First-principles data

- gas-phase dissociative ionization e⁻ + SiMeCl3 → SiMeCl2⁺ + Cl + 2 e⁻: PBE0-D3(BJ)//ωB97X-D3(BJ) (remark: not checked against measurements) thermochemical threshold energy at 0 K 12.01 eV
- the gas-phase dissociative electron attachment e⁻ + B(allyl)Cl2 → B(allyl)Cl⁻ + Cl: PBE0-D3(BJ)//ωB97X-D3(BJ) (remark: not checked against measurements) thermochemical threshold energy at 0 K 2.86 eV